[DFT-HSE06] cubic ordered Mg₀.₇₅Hg₀.₂₅Te (P4̄3m), Ga substitutional on Hg (Ga_{Hg}), 1 out of 4: substitution energy = 0.47 eV
[DFT-HSE06] orthorhombic BeSiN₂, substitutional silver impurity at the beryllium site, 1 of 8 replaced: unit-cell edge length a = 5.051 Å, cell parameter along the b axis = 5.858 Å, cell length c = 4.707 Å, doped-site bond distance d_avg, averaged over the 4 nearest neighbours = 2.115 Å, atomic volume change ΔΩ/Ω0 = 5.130 %
[DFT-PBEsol] orthorhombic BaGa₂Ge₂ (Cmcm), (010) face, thickness t = 10.7 Å: D(E) averaged from about 0.2 eV below to about 0.2 eV above EF = 0.379 states/eV per atom
[PBEsol+DMFT] orthorhombic triiron boride (Pnma): largest persistent d-electron local moment in the paramagnet = 1.248 Bohr magnetons, maximum instantaneous local moment of a d shell = 2.102 Bohr magnetons, quasiparticle mass enhancement factor m*/mb = 2.339